r2SCAN with a full core hole run on reduced-density amorphous InGaZnO4 (ρ = 5.53 g cm⁻³), O atom (of a hydroxyl; neighbours Zn at 2.12 Å (which has 4 O), In at 2.17 Å (5 O), In at 2.21 Å (6 O); H at 0.986 Å; 0.99 Å from the defect) at interstitial H (charge +1; as a hydroxyl; nearest metals In at 2.5 Å, Zn at 2.6 Å, In at 2.6 Å, Zn at 2.7 Å and Ga at 2.9 Å), 1 eV broadening, energy scale calibrated to ZnO's measured peak (remark: such values missed their lab check; a learned potential made the glass; includes a lasting rearrangement of the glass) finished: O K-edge onset energy (σ = 0.25 Mb) = 533.35 eV, O K-edge absorption centroid position in the 528–548 eV window = 539.33 eV, photon energy hν of the single maximum in the O K-edge photoabsorption cross-section = 538.3 eV
r2SCAN with a full core hole run on amorphous In-Ga oxide (In:Ga = 1:1), O atom (neighbours Ga at 2.02 Å (which has 5 O), In at 2.17 Å (5 O), In at 2.19 Å (6 O), Ga at 2.27 Å (4 O); 2.37 Å from the defect) at an O vacancy (charge 0; the missing O was bonded to 3 In and 1 Ga; nearest metals Ga at 1.8 Å, In at 1.8 Å, In at 2.2 Å, In at 2.5 Å and Ga at 3.3 Å), 1 eV broadening, energy scale calibrated to ZnO's measured peak (remark: such values missed their lab check; a learned potential made the glass) finished: O K-edge onset energy (σ = 0.25 Mb) = 531.10 eV, O K-edge absorption centroid position in the 528–548 eV window = 538.16 eV, position of the 1st of 2 absorption peaks at the O K edge = 534.4 eV, energy of the 2nd of 2 peaks in the O K-edge XANES = 538.5 eV